Simulation summary

r2SCAN on PBEsol geometries gives randomly distributed substitutional W on Rh sites in rhodium metal (Rh) (space group Fm3̄m, no. 225) (defect-to-lattice-site ratio 12.0:100) an approximate Rh share of the projected DOS at the Fermi level of 93 % and an approximate W share of the projected DOS at the Fermi level of 7 %.